[r2SCAN+rVV10] hydrogen-terminated silicon (110) with one Si-H bond per top-layer atom, etch step F2(g) → F (on a further Si and its neighbour Si) + F (on the site's own Si), with the surface's Si-Si parted (the first reaction of F2 near the Si-Si chain bond of (*Si)(*SiH)SiF2; once the site has reacted with 1 HF), 1.25 nm² slab model: zero-point correction to the adsorption energy before reaction = 0.01 eV, zero-point correction to the reaction energy (from the separated reactants to the product) = 0.08 eV